{"formula": "a-InGaZnO4 model prepared by cooling at 3 K/ps", "case": "H atom (neighbours Zn at 1.66 Å (which has 3 O), In at 2.13 Å (4 O); nearest O at 2.61 and 2.68 Å) at an O vacancy holding two H (charge 0; as two H on metals; the missing O was bonded to 3 In and 1 Zn; nearest metals Zn at 1.9 Å, In at 2.2 Å, In at 2.2 Å, In at 2.3 Å and Ga at 3.1 Å)", "xc": "HSE06 on r2SCAN geometries", "remark": "such values missed their lab check, which had only other elements; a learned potential made the glass", "²H C_Q [MHz]": 0.061, "EFG tensor asymmetry": 0.15}